Calculated properties

With r2SCAN0, we obtain for In₂AlGaP₂As₂ (space group P2, No. 3) a ΔH_mix relative to InGaPAs (P2221) and InAlPAs (P2221) of 1.081 meV atom⁻¹.